DFT results

Q: What does r²SCAN + SOC give for Ca2(O2)Br2 in C2/m, No. 12?
A: The valence spin splitting is 0.00 meV, the valence spin splitting coefficient α is 0.00 eV Å, the conduction spin splitting is 0.00 meV and the conduction spin splitting coefficient α is 0.00 eV Å.

Task: estimate the r²SCAN + SOC result for La2H2TeSe in P-3m1, No. 164.
Answer: valence spin splitting 0.00 meV, valence spin splitting coefficient α 0.00 eV Å, conduction spin splitting 0.00 meV and conduction spin splitting coefficient α 0.00 eV Å

Q: What does r²SCAN + SOC give for BaCdV2O7 in Pnma?
A: The valence spin splitting is 0.00 meV, the valence spin splitting coefficient α is 0.00 eV Å, the conduction spin splitting is 0.00 meV and the conduction spin splitting coefficient α is 0.00 eV Å.

Q: What does r²SCAN + SOC give for Rb4SnO3 in Cc, No. 9?
A: The valence spin splitting is 0.00 meV and the conduction spin splitting is 0.00 meV.